DFT results

[PBEsol] hydroxylated (-111)-oriented monoclinic HfO2 surface with 2.3 × 10¹⁴ terminal and 2.3 × 10¹⁴ bridging OH per cm², band of the antisymmetric S-O stretch of O bonded to Hf and S (one mode per cell) at the reacting site after the step OH* + MeSO3H → O3SMe* + H2O, cell area 1.3 nm² (remark: such values missed their lab check in r2SCAN+rVV10; the product may have lower forms): ν̃_harm = 1088 cm^-1